Calculated properties

formula	space group	case	theory	remark	result
Ag adatom on Pt(100)	-	-	transition-state theory on RPBE with r²SCAN+rVV10's prefactor	the same calculation in r2SCAN+rVV10 missed its lab check on barriers	rate per path of hopping in the easiest direction (25 °C) 200000 s⁻¹; rate per path of hopping in the easiest direction (100 °C) 5.4e+06 s⁻¹; rate per path of hopping in the easiest direction (250 °C) 2.3e+08 s⁻¹; rate per path of hopping in the easiest direction (400 °C) 1.8e+09 s⁻¹
germanium	-	S–Si complex (S_Ge–Si_Ge), at the measured lattice, charge +1, spin 1/2, about Cs symmetry, nucleus: Ge with 4 Ge at 2.44 to 2.45 Å, 3.92 Å from the atom with the most spin	DD-PBE0 on HSE06 geometries	-	net spin on the atom (in its Voronoi cell) 0.032 electrons
ZrSiO4	I41/amd	F on O's site next to La on Zr's site, charge -1, spin 1/2, about Cs symmetry, nucleus: O with 1 Si at 1.60 Å, 1 Zr at 2.19 Å and 1 La at 2.32 Å, 2.19 Å from the atom with the most spin	HSE06	this charge is never the stable one	isotropic ¹⁷O hyperfine coupling a 2.28 MHz; axial ¹⁷O hyperfine coupling b (A∥ = a + 2b) -0.59 MHz; quadrupole coupling eQVzz/h of ¹⁷O -2.87 MHz; field-gradient asymmetry η 0.31; net spin on the atom (in its Voronoi cell) 0.010 electrons; net p spin on the atom (in its PAW sphere) -0.002 electrons
SiHMe3 adsorbed on Si0.5Ge0.5(100), with OH on each dimer's Si and H on its Ge, on alternate sides of the row	-	not dissociated, surface concentration 0.82E14 cm-2	r²SCAN+rVV10	one random arrangement of the alloy; at best metastable, as a reacted form is lower in r2SCAN+rVV10	net Bader charge on the adsorbate 0.01 e; vacuum level shift on adsorption -0.03 eV
reaction Ti(N(CH3)2)2Cl2* → Ti(N(CH3)2)Cl2* + N(CH3)2* on Si-terminated C54-TiSi2(111) precovered with 17.6 Ti per nm²	-	slab cell with a surface area of 1.36 nm²	rev-vdW-DF2	the program warned about an electronic state	Ti-N distance in the transition state (breaking bond) 2.93 Å; magnitude of the transition state's imaginary frequency (rigid slab) 70 cm-1; net Bader charge on the adsorbate in the transition state -1.93 e; zero-point correction to the forward barrier -0.04 eV
the aqueous cleavage of the Ge-H bond of Ge(GeH3)(SiH3)2-H (a cluster model of SiGe) by water	-	3 further explicit waters, in pure water, direct path with no adduct	ωB97M-V/SMD//B3LYP-D4	this method missed its lab check; the change with temperature is unreliable; ωB97M-V's barriers for Ge and SiGe are far above those from measured etch rates	Gibbs energy barrier at 80 °C (largest rise from the reactants or any minimum reached first) 202.0 kJ/mol; log10 of the Eyring rate per bond in s⁻¹ (80 °C, in pure water) -17.0; Gibbs energy barrier at 160 °C (largest rise from the reactants or any minimum reached first) 213.8 kJ/mol; log10 of the Eyring rate per bond in s⁻¹ (160 °C, in pure water) -12.8
(-111) facet of monoclinic HfO2, bare before replacement of O by 2 Br at 0.8 nm⁻²	-	recoil ejection of HfBr from the surface, outward kick normal to the surface on all of HfBr including shared ligands, 6 Hf-O and 1 Br-Hf bonds to the surface, Hf 2.67 Å below the highest atom, A = 1.31 nm², T = 0 K	PBEsol on r²SCAN geometries	not checked against measurements	frozen-atom removal energy (to take neutral HfBr far away with every atom frozen) 21.51 eV
palladium silicide	P-62m, #189	Au in solid solution, element-rich limits at μ_i = μ_i(pure element) or where a vacancy formation energy reaches zero, other compounds neglected	RPBE on r²SCAN geometries	not checked against measurements; this route is in doubt	equilibrium activation energy of diffusion as an interstitial, from its most stable site (Pd-rich) 3.97 eV; equilibrium activation energy of diffusion as an interstitial, from its most stable site (Si-rich) 3.80 eV